r2SCAN+U run on NiRh2O4 (nickel rhodite) [I41/amd] finished: volume = 11 Å³ per atom
GGA-PBE run on Ga2TiO5 [Cmcm] finished: volume = 12 Å³ per atom